Within DFT-r2SCAN, hexagonal NaPO3NH3 (space group P6_3) is found to have a rigidity modulus of 29.7 GPa, a Young's modulus of 72.7 GPa, a Poisson ratio of 0.23, a ρ of 2.31 g/cm3, a bulk modulus −V(∂P/∂V) of 40.5 GPa and a Ranganathan–Ostoja-Starzewski anisotropy index of 0.61.

Within DFT-r2SCAN, tetragonal Pd7AuSb2 (space group I4/mmm) is found to have an absorptive part ε_2 of the interband dielectric function averaged from 800 to 2500 nm of 32.